First-principles data

Compound  Symmetry  System  Theory  Remark  Defect formation energy [eV]
Mg-Y-Ir-Pt compound Mg₃Y₃IrPt₂  P31m  neutral Pt vacancy defect (Vac_Pt), 27-site supercell, all Δμ = 0 relative to the elemental phases  optB88-vdW  doubtful: it includes the strain energy of another functional's geometry  3.3
Ba3 Cl1 In1 S4  I4/mcm  neutral interstitial Li (Liᵢ), 36-site supercell, all Δμ = 0 relative to the elemental phases  MACE-MPA-0 (machine-learned potential)  -  -0.5
Rh5Ge7  I4mm  neutral Ge-on-Rh antisite (5-fold site), 36-atom cell, Ge-rich  optB88-vdW  doubtful: it includes the strain energy of another functional's geometry  2.7
Pb₄Cd₃S₇ (lead cadmium sulfide)  Cm  neutral Cd-on-Pb antisite (Cd_Pb) (site 3 of 4), 42-site supercell, all Δμ = 0 relative to the elemental phases  PBEsol  -  0.1